DFT results

r2SCAN-D4//PBE0-D3(BJ) run on gas-phase reaction GaI3 + H2S → GaI2(SH) + HI (remark: not checked against measurements) finished: enthalpy of reaction at 298 K = 33.0 kJ/mol